Compound & Symmetry & System & Functional & Result \\
\hline
orthorhombic Cs2CuBi & Cmcm, No. 63 & hydrogen at an interstitial site & the study of a defect (r2SCAN, against HSE06's band edges) & ΔHf of the defect at EF = E_VBM + Eg/2 in its most favorable growth limit 1.02 eV \\
orthorhombic LuAlO3 & - & silicon replacing aluminum & the study of a defect (r2SCAN, against HSE06's band edges) & ΔHf of the defect at EF = E_VBM + Eg/2 in its most favorable growth limit 0.80 eV \\
rhombohedral Cu7GaAl6O14 & R-3, No. 148 & nitrogen replacing oxygen & the study of a defect (r2SCAN, against HSE06's band edges, with one trapped carrier's self-interaction removed) & ΔHf of the defect at EF = E_VBM + Eg/2 in its most favorable growth limit 3.13 eV \\
hexagonal ordered W0.75Mo0.25Se0.5S1.5 & P63/mmc, No. 194 & hydrogen at an interstitial site & the study of a defect (r2SCAN+rVV10, against HSE06's band edges) & ΔHf of the defect at EF = E_VBM + Eg/2 in its most favorable growth limit 2.04 eV \\
ZnSiN2 & I-42d & interstitial Ar & the study of a defect (r2SCAN, against HSE06's band edges) & ΔHf of the defect at EF = E_VBM + Eg/2 in its most favorable growth limit 10.72 eV; interstitial formation energy at mid-gap (elemental reference) 10.72 eV \\
In4AsP3 & P63mc & interstitial H & the study of a defect (r2SCAN+rVV10, against HSE06's band edges) & ΔHf of the defect at EF = E_VBM + Eg/2 in its most favorable growth limit 1.62 eV \\
defect chalcopyrite ZnIn2Te4 & - & hydrogen at an interstitial site & the study of a defect (r2SCAN, against HSE06's band edges) & ΔHf of the defect at EF = E_VBM + Eg/2 in its most favorable growth limit 1.63 eV \\
trigonal SrCuBeGaSe4 & P31, No. 144 & arsenic replacing selenium & the study of a defect (r2SCAN, against HSE06's band edges) & ΔHf of the defect at EF = E_VBM + Eg/2 in its most favorable growth limit 0.82 eV \\